Computed values

Crystal & System & Method & Remark & Result \\
\hline
H + In system (two neutral atoms in free space) & lowest-energy state found, separate α and β spatial orbitals & scalar-relativistic CCSD(T) & unlike r2SCAN's & difference between the numbers of majority- and minority-spin electrons at 0.7 Å 0.00; difference between the numbers of majority- and minority-spin electrons at 0.8 Å 0.00 \\
gas-phase ion-pair formation e⁻ + AcOMe → CH3OCO⁺ + CH3⁻ + e⁻ & parent molecule: methyl acetate & r2SCAN-D4//ωB97X-D3(BJ) & not checked against measurements & thermochemical threshold at 0 K 11.34 eV \\
CH$_2$C(C)CC(CH)CH$_2$/Ru(10-15) & - & r2SCAN+rVV10//rev-vdW-DF2 & the same calculation in rev-vdW-DF2 missed its lab check & formation energy with CH$_4$(g) and H$_2$(g) as reference states 6.67 eV \\
aqueous Ge–Ge bond scission in the Ge model cluster GeH(GeH$_3$)F–GeH$_3$ by HF & associative pathway, 3 additional explicit waters, etchant concentration 1 mol/L & r2SCAN-D4/SMD//B3LYP-D4 & this method missed its lab check & ΔG$_{RC}$ relative to isolated reactants (T = 25 °C) 22.5 kJ/mol; Gibbs free energy at 25 °C of adduct intermediate Int1 referenced to the infinitely separated reactants 36.6 kJ/mol; Gibbs energy of the 2nd intermediate with respect to the infinitely separated reactants at 25 °C (bond ruptured, new group attached to the centre) 139.2 kJ/mol; ΔG(separated reactants → product complex) at 25 °C 17.3 kJ/mol \\
gas-phase abstraction Ir(MeCp)(chd) + H → Ir(cyclo[CH2CHCHCHCHCH])(MeCp) + H2 & chd: 1,3-cyclohexadiene & PBE0-D3(BJ)//ωB97X-D3(BJ) & the same calculation in ωB97M-V missed its lab check on activation energies & enthalpy of the doublet transition state relative to the separated reactants at 298 K 1.9 kJ/mol \\
hydroxylated monoclinic HfO2(-111), with 2.3 terminal OH and 2.3 bridging OH per nm² & Hf atom (in Cl3Hf; bonded to 3 Cl, and to 3 O of the surface) of reacted HfCl4 (split into Cl3Hf (on Hf and O) and Cl (on Hf)), coverage 0.76 per nm² & r2SCAN on r2SCAN+rVV10 geometries & other products may be lower & Bader effective charge of hafnium in the ground state 2.49 e; Bader atomic charge q(Hf) in the core-hole final state, hole charge counted 2.55 e; Bader electron gain ΔN of the adsorbate in response to core ionization (overestimates the transferred charge) 0.47 \\
vacancy of W beside O on Se's site in free-standing monolayer 2H-WSe2 & - & hybrid DFT (HSE06) & such values missed their lab check & ε(0/-1) − E$_v$ 1.02 eV; E$_c$ − ε(0/-1) 1.06 eV; vacuum-aligned ε(0/-1) -4.46 eV \\
pristine p(2×2)-reconstructed Ge(100) with buckled dimers & C atom (in C2H5; bonded to 2 H and C, and to Ge of the surface) of reacted ZnEt2 (split into C2H5Zn (on Ge) and C2H5 (on Ge)), coverage 0.78 × 10¹⁴ cm⁻² & HSE06 ΔSCF on r2SCAN+rVV10 geometries & not checked against measurements; other products may be lower & core-level C 1s binding-energy shift (relative to C bonded to 2 H, C and Zn in gaseous ZnEt2) -0.57 eV \\
HCl-treated TiO$_2$ anatase (101) (bare before treatment, 1.7 HCl/nm² adsorbed) & 1.16 nm² supercell & r2SCAN+rVV10 & - & mean Bader charge of added H bonded to 1 O 0.63 e; mean H-O bond length for added hydrogen bonded to 1 O 0.967 Å \\
amorphous In-Ga-Zn oxide (In:Ga:Zn = 1:1:4) & Zn atom (bonded to 4 O; 3.44 Å from the defect) at an O vacancy holding one H (charge -1; as H on metal; the missing O was bonded to 1 In, 1 Ga and 2 Zn; nearest metals Zn at 1.6 Å, In at 1.6 Å, Zn at 2.1 Å, Zn at 2.4 Å and Ga at 2.9 Å) & LAK on r2SCAN geometries & such values missed their lab check; a learned potential made the glass; it may ionize in a larger cell; metals trap two of the electrons, and in HSE06 such forms are almost never as stable as charge +1; the sign means little, as η is near 1 & ⁶⁷Zn quadrupole coupling constant (C_Q) -23.8 MHz \\
SiI$_3$CH$_3$/MoSi$_2$(110) (tetragonal phase, Mo/Si-terminated) & - & detailed balance with unit sticking on r2SCAN+rVV10//rev-vdW-DF2 & the same calculation in rev-vdW-DF2 missed its lab check on binding energies & log10(k$_d$/s⁻¹) for desorption at 200 °C -11.5; log10(k$_d$/s⁻¹) for desorption at 300 °C -6.5; log10(k$_d$/s⁻¹) for desorption at 400 °C -3.0 \\
gaseous GeCl3(OH) & name: trichloro(hydroxy)germane & ωB97M-V//ωB97X-D3(BJ) & - & weight of Cl-centered 3p orbitals in the vertical-ionization hole orbital 99 %; root-mean-square (RMS) radius of the orbital from which the electron is removed in vertical ionization 2.2 Å \\
amorphous InGaZnO$_4$ (a-InGaZnO$_4$) & O atom (bonded to 1 In, 1 Ga and 1 Zn; 2.62 Å from the defect) at an O vacancy holding one H (charge +1; as H on metal; the missing O was bonded to 1 Ga and 2 Zn; nearest metals Zn at 1.9 Å, Zn at 2.1 Å, Ga at 2.1 Å, Zn at 2.8 Å and In at 3.3 Å) & DFT (r2SCAN) & not checked against measurements; a learned potential made the glass; includes a lasting rearrangement of the glass; without the cell's charged background, about 0.2 eV higher per unit of positive charge; with the core hole its sign may differ & initial-state O 1s binding energy relative to the average for oxygen in the defect-free film 0.06 eV; O 1s BE shift (initial state only, same atom, defective minus pristine) 0.30 eV \\
the gas-phase reaction AlH3(NMe3) + HF → AlH2F(NMe3) + H2 & - & CCSD(T)//PBE0-D3(BJ) & - & reaction enthalpy at 298 K -184.9 kJ/mol \\
monoclinic Ga$_2$O$_3$ & As-for-O substitution, O site in a shell of 4 Ga, mean radius 2.01 Å, charge states +3 and +2 with net moments of 0 μB and 1 μB respectively, the +2 state being metastable & HISS & it has rearranged away from the named sites; one charge is never the lowest (negative U); the host also self-traps holes; such values missed their lab check & PL FWHM (0 K, hole capture, initial charge +2) 0.64 eV \\
amorphous In-Ga-Zn oxide (In:Ga:Zn = 1:3:2) & O atom (bonded to 2 In and 1 Ga; 3.45 Å from the defect) at interstitial H (charge +1; as a hydroxyl; nearest metals Ga at 2.4 Å, In at 2.7 Å, In at 2.7 Å, Ga at 3.0 Å and Zn at 3.3 Å) & LAK on r2SCAN geometries & such values missed their lab check; a learned potential made the glass; the sign means little, as η is near 1 & oxygen-17 quadrupolar coupling C_Q 3.32 MHz \\